DFT results

clean a-Al₂O₃ surface, etch step HBr(g) → Br (on 1 Al) + H (on 1 O) (HBr splitting its H-Br bond, starting over Al and O), 1.11 nm² cell by RPBE//r2SCAN+rVV10 (remark: not checked against measurements; one patch of a glass that a learned potential made) => adsorption energy before reaction (negative if bound) 0.05 eV, reaction energy (from the separated reactants to the product) -1.88 eV
gas-phase reaction SnEtCl3 → SnHCl3 + C2H4 by transition-state theory on r2SCAN-D4//PBE0-D3(BJ) (remark: not checked against measurements) => log10 of the high-pressure rate constant in s⁻¹ (200 °C) -20.6, log10 of the high-pressure rate constant in s⁻¹ (300 °C) -14.7, log10 of the high-pressure rate constant in s⁻¹ (400 °C) -10.6
amorphous SiO2 with 1.4 free OH per nm², one impact of a neutral 15 eV Ar atom, incident along the normal, aimed at a point 0.1 Å from the middle of the widest gap between the top atoms, on a line that passes 0.78 Å from O 3.4 Å below the top and 1.48 Å from Si 3.7 Å below the top, slab at 0 K by RPBE molecular dynamics (remark: not checked against measurements; one trajectory, not a mean; a learned potential made the glass) => greatest depth of the Ar (below the host's highest atom, negative above it) 2.62 Å, greatest recoil energy of any of the slab's atoms 4.39 eV
gas-phase dissociative ionization e⁻ + AcOnBu → CH3CH2CH2CHOC(O)CH3⁺ + H + 2 e⁻, parent molecule: butyl acetate by PBE0-D3(BJ)//ωB97X-D3(BJ) => thermochemical threshold energy at 0 K 10.52 eV